Computed values

Q: What does PBEsol give for tetragonal Pt2Fe3 in P4/mmm, No. 123 (spins ferromagnetic)?
A: The formation energy per atom is -0.1 eV/atom.

Q: What does LDA give for 2H-tungsten diselenide in P63/mmc, No. 194 (-2% biaxial strain in the (0001) plane)?
A: The m_e* is 0.38 mₑ.